Formula & Space group & System & measured & Method & Remark & E_form [eV per atom] \\
\hline
GaAlSeS & P3m1 & - & - & PBE+D3(BJ) & - & -0.70 \\
InN & #194 & - & InN (wurtzite, P63mc): formation enthalpy -4.6 kcal/mol (298 K) & rev-vdW-DF2 & - & 0.32 \\
AlGaP2 & #123 & - & - & PBEsol & - & -0.21 \\
Sm3MnAu5 & #148 & - & - & PBE & - & -0.68 \\
Mg6S3SeTe2 & #156 & - & - & PET-OMat-S (machine-learned potential) & - & -1.16 \\
Nb2C & P-3m1 & - & Nb2C (phase not stated): formation enthalpy -45.4 kcal/mol, or -0.656 eV/atom (298 K) & PW91 & - & -0.55 \\
Sc2Al3In3O12 & #146 & - & - & RPBE & doubtful: it includes the strain energy of another functional's geometry & -2.35 \\
WMoTe4 & #51 & - & - & rev-vdW-DF2 & - & -0.12 \\
SrNbSbS6 & #149 & - & - & LDA & - & -0.91 \\
Li2BiNbO6 & #225 & - & - & revTPSS & - & -1.57 \\
Pt3Se4Te2 & #156 & - & - & rVV10 & - & -0.34 \\
HfSnO4 & #47 & - & - & LDA & doubtful: it includes the strain energy of another functional's geometry & -2.94 \\
BaSrZr2O6 & #25 & - & - & r2SCAN & doubtful: it includes the strain energy of another functional's geometry & -3.62 \\
PbCaNb2O6 & #123 & - & - & PBE & doubtful: it includes the strain energy of another functional's geometry & -2.36 \\
In5AsSb4 & R3m & - & - & WC & - & -0.09 \\
MgAl2 & Cmcm & - & - & PET-MAD-S 1.6 (machine-learned potential) & - & 0.03 \\
HfSi3C2Ge2 & #156 & - & - & WC & doubtful: it includes the strain energy of another functional's geometry & 0.12 \\
SrCaTa2O6 & #38 & - & - & PBEsol & - & -2.89 \\
GeSb2Se4 & #166 & - & - & r2SCAN & doubtful: it includes the strain energy of another functional's geometry & 0.04 \\
InCuSn2 & #51 & - & - & LAK & doubtful: it includes the strain energy of another functional's geometry & 0.26 \\
CoCu & #12 & C2/m atomic arrangement & - & PET-OMat-S (machine-learned potential) & - & 0.12 \\
WGe & #187 & - & - & PBE & - & 0.22 \\
AuSbAsCl & #160 & - & - & AM05 & - & 0.03 \\
ReSSe & #160 & - & - & PBE+D3(BJ) & - & -0.26 \\
Zr3Co3Ge2Si & #174 & - & - & PBE & doubtful: it includes the strain energy of another functional's geometry & -0.68 \\
Fe13Co3 & #123 & - & - & PET-OMat-S (machine-learned potential) & - & -0.03 \\
Mn2IrPd & #123 & - & - & PET-OMat-S (machine-learned potential) & not the ground state & -0.17 \\
tausonite (SrTiO3) & - & - & formation enthalpy -400.9 kcal/mol (298 K) & PBE & doubtful: it includes the strain energy of another functional's geometry & -3.13 \\
Sr2Nb2O7 & #36 & - & - & PBE & doubtful: it includes the strain energy of another functional's geometry & -2.95 \\
Hf5Ni9As7 & Amm2 & - & - & PBE & - & -0.64 \\
PbGeF2I2 & #166 & - & - & rev-vdW-DF2 & - & -1.28 \\
Sn2GeSi & #8 & - & - & PBE+D3 & - & 0.22 \\